DFT results

Task: estimate the DFT-HSE06 result for RbKPdBrCl3 (Pm).
Answer: density 2.975 g/cm³, mean distance to the nearest neighbour 2.627 Å, lattice constant a 7.220 Å, lattice constant b 4.326 Å, lattice constant c 7.465 Å and β of the conventional cell 92.72 °

Task: estimate the DFT-HSE06 result for TaSnSe2 (P-6m2) (-1.5% uniaxial strain along [1-100]) (remark: without LO-TO splitting).
Answer: highest zone-center phonon 293 cm⁻¹

Task: estimate the DFT-HSE06 result for Ta4HfNb3C4 (P1).
Answer: volume 14.1 Å³ per atom

Task: estimate the DFT-PBEsol result for In3Sn2 (P-3m1).
Answer: formation energy 0.04 eV per atom

Task: estimate the DFT-PBEsol result for tetragonal RbKCaH4 (I4mm, tetragonal) (+3.6% shear deformation between [001] and [100]).
Answer: calculated band gap 3.10 eV

Q: What does DFT-HSE06 give for SiN2 (Pa-3) (-2% uniaxial strain along [111])?
A: The calculated band gap is 6.71 eV.

Task: estimate the vdW-DF-C09 result for TiIr (Cmmm) (-0.75% biaxial strain in the (001) plane).
Answer: density of states within about 0.2 eV of the Fermi level 0.767 states/eV per atom, mean Fermi velocity 3.754 10⁵ m/s, energy relative to the unstrained cell 2.384 meV/atom and mean in-plane stress, positive in tension -3.590 GPa

Q: What does DFT (LDA) give for monoclinic AgZnScSe3 (Cm, monoclinic)?
A: The electron effective mass is 0.25 electron masses.